DFT results

Sr<sub>2</sub>OsO<sub>5</sub> (C2/c)
functional: DFT-r2SCAN
magnetization M: 0.00 Bohr magnetons per atom

CoF<sub>2</sub> (P-3m1)
functional: DFT-r2SCAN
magnetization M: 0.50 Bohr magnetons per atom